DFT results

According to DD-PBE0 on HSE06 geometries, Mg on the Si site adjacent to N on the O site in low quartz (silica) (charge -1, spin 1, about C1 symmetry, nucleus: Si with 3 O at 1.60 Å and 1 N at 1.76 Å, 1.76 Å from the atom with the most spin) (remark: the isotropic part lacks core polarization) has an isotropic HFCC of ²⁹Si of 35.4 MHz and an axial component b of the ²⁹Si hyperfine tensor (A∥ = a + 2b) of -0.70 MHz.

At the optB88-vdW//rev-vdW-DF2 level, the reaction HN(CH3)2* → N(CH3)2* + H* on Al/Co-terminated CoAl(110) (remark: not checked against measurements) shows a ΔE_r (each adsorbed species calculated separately) of -0.29 eV.

According to HISS, tin on the indium site with added hydrogen near the interface of a-HfO₂ on a-In₂O₃ (z = 6.6 Å into amorphous In₂O₃, with z = 0 at interface 1) (remark: one site in one model; not checked against measurements) has an E_bind of H (isolated-atom reference, positive = stable against loss of the atom), E_F at the amorphous In₂O₃ VBM of 6.70 eV, a binding energy of H relative to a free H atom (positive if bound), Fermi level at midgap of amorphous In₂O₃ of 5.22 eV and a binding energy E_b referenced to an isolated H atom, positive for a bound state, for the Fermi level at the conduction band minimum of amorphous In₂O₃ of 3.74 eV.

According to ωB97X-D3(BJ), the gas-phase reaction MoCl5 + Si(NH2)(OSiH3)3 → Mo(NH2)Cl4 + SiCl(OSiH3)3 (second reactant: a molecular model of an amino group on oxide; surface modeled: silicon oxynitride) has a r(Mo–N) for the bond formed in the first product of 1.86 angstrom, a Mayer bond order of the new Mo-N bond in the first product of 1.41, a net atomic charge of Mo in the first product by Hirshfeld partitioning of 0.70 e, a Si-Cl distance (new bond, second product) of 2.06 angstrom, a Mayer bond order (MBO) of the newly formed Si–Cl bond in the second product of 1.12 and a Hirshfeld charge of the reaction-site Si atom in the second product of 0.57 e.

According to rev-vdW-DF2, surface decomposition of CH₂* to CH* + H* on the Si termination of CoSi₂(111) (remark: this method missed its lab check) has an activation barrier relative to the adsorbed reactant of 1.67 eV.

According to rev-vdW-DF2, Si substituting for Ni at the coincidence interface of Pnma NiSi(010) with two sheets of graphene (one antisite defect per 1.13 nm², 4:21 surface-cell match, 12.6° rotation, graphene strains of 2.4% and 1%) (remark: the same calculation in r2SCAN missed its lab check; an idealized interface, with no sites tried inside the graphene) has a ΔW_sep per antisite (Rice–Wang), antisite on the NiSi fracture surface, negative if embrittling of -0.10 eV.

According to RPBE//rev-vdW-DF2, CH₃CH₂CH₂(ads) → CH₃CH₂CH(ads) + H(ads) on Si-terminated IrSi(011) (axes b < a < c) (remark: not checked against measurements) has a ΔE_r (each adsorbed species calculated separately) of 0.74 eV.

According to transition-state theory on optB88-vdW//r2SCAN+rVV10, the reaction AlMe3 → AlMe2* + Me* (AlMe3 = trimethylaluminium) at a full inhibitor layer of acetic acid (bound by AcOH → C2H3O2* + ½ H2; 7.6 per nm²) on bare Ru(0001) (1.57 nm² cell, gas at 10 Pa) (remark: not checked against measurements; from a constrained structure, not a true saddle; the final products' energy is unknown; the inhibitors move aside, over an unknown barrier; with estimated vibrations) has a log10 of the net turnover frequency in s⁻¹ at 150 °C, neglecting competing reactions of -33.6, a log10 of the net turnover frequency in s⁻¹ at 250 °C, neglecting competing reactions of -27.4 and a log10 of the net turnover frequency in s⁻¹ at 350 °C, neglecting competing reactions of -23.2.